First-principles data

We ran r²SCAN on potassium hexahydridoaluminate (P21/c) and found that its density is 1.65 g/cm³, its energy above competing phases is 11 meV/atom and its cohesive energy is 2.32 eV/atom.
When ordered Rb0.25K0.75Cl (I4/m) is calculated with r2SCAN+rVV10, the density is 2.14 g/cm³, the energy above competing phases is 37 meV/atom and the cohesive energy is 3.36 eV/atom. In experiments on Rb0.25K0.75Cl (alloy, rock salt, Fm-3m), the density is 2.218 g/cm³ (300 K, X-ray density).
When TaW3O8 (P3m1) is calculated with r²SCAN, the shear modulus is 137 GPa and the Young's modulus is 343 GPa.
We ran r2SCAN+rVV10 on K2Tl2Al3F13 (P21/m) and found that its volume is 14.6 Å³/atom.
When ordered Cs0.75Na0.25Au (Pmmn) is calculated with r²SCAN, the volume is 39.7 Å³/atom.
We ran r²SCAN on Ni3Al4Si3 (Im-3m) and found that its formation energy is -0.20 eV/atom.
When Rb2NaAs7 (R3) is calculated with HSEsol, the formation energy is -0.33 eV/atom.
We ran r2SCAN+rVV10 on TlCuS (Pnma) and found that its shear modulus is 21 GPa and its Young's modulus is 55 GPa.
When GdPtSb (F-43m) is calculated with r²SCAN, the magnetic moment is 0.00 μB/atom.
We ran r2SCANh on AlWO4 (C2/m) and found that its calculated least direct gap is 1.64 eV and its density is 6.60 g/cm³. In experiments on AlWO4 (C2/m), the density is 7.69 g/cm³ (single crystal).
When YThN2 (I41/amd) is calculated with r²SCAN, the magnetic moment is 0.00 μB/atom.
We ran optB86b-vdW on TlBSe2S (Cc) and found that its volume is 22.9 Å³/atom.
We ran r2SCAN+rVV10 on tellurium trioxide (Cmcm) and found that its shear modulus is 45 GPa and its Young's modulus is 111 GPa.
When aluminum phosphate (P21) is calculated with HSE, the calculated band gap is 7.35 eV. Measurements on AlPO4 (phase not stated) find an optical gap of 8.1 eV.
We ran GGA-PBE on Bi8Te3 (R-3m) and found that its magnetic moment is 0.00 μB/atom.
When BaPd4As4 (I422) is calculated with r²SCAN, the magnetic moment is 0.00 μB/atom.
When Mg2CoPd5B2 (P4/mbm) is calculated with r²SCAN, the largest atomic moment is 2.06 μB, the magnetisation is 0.00 T, the size of the spin polarisation at Fermi level is 0.0 % and the lead of parallel spins over the best other order is -325.4 meV per magnetic atom.
When YSc(OH)6 (R-3) is calculated with r²SCAN, the electronic permittivity by r2SCAN is 2.95.
When Lu2CuO4 (I4/mmm) is calculated with r²SCAN, the density is 9.68 g/cm³, the energy above competing phases is 74 meV/atom and the cohesive energy is 6.32 eV/atom.
We ran r²SCAN on calcium carbide (Pnma) and found that its density is 2.21 g/cm³, its energy above competing phases is 99 meV/atom and its cohesive energy is 5.90 eV/atom. Experiment gives CaC2 (I4/mmm) a density of 2210 kg/m³ (293 K).
We ran GGA-PBE on YbAu2 (I4/mmm) and found that its magnetic moment is 0.00 μB/atom.
When Th3Be2Ge2C (R-3m) is calculated with r²SCAN, the formation energy is -0.64 eV/atom.
We ran r2SCAN+rVV10 on In2GeTe4 (R-3m) and found that its magnetic moment is 0.00 μB/atom.
When Ca2Cu(AsO4)2·2H2O (P21/c) is calculated with r²SCAN, the spin polarisation of a current along its best direction is 0.0 %, the largest altermagnetic splitting is 0.00 eV, the mean altermagnetic splitting is 0.000 eV and the lead of the best altermagnetic order over the best other is 0.0 meV per magnetic atom.